First-principles data

compound & space group & theory & ρ [g/cm3] & energy relative to competing phases [meV/atom] & cohesive energy per atom [eV atom⁻¹] & total DOS at the Fermi energy [per eV per atom] \\
\hline
Y$_{4}$Si$_{9}$ & P1, No. 1 & r2SCAN+rVV10 & 3.88 & 69 & 5.22 & 0.26 \\